Cd₂SeS (space group P3m1, No. 156) by r2SCAN+rVV10 → hole mass (in the ab plane) 0.78 m_e, hole mass (along c) 2.1 m_e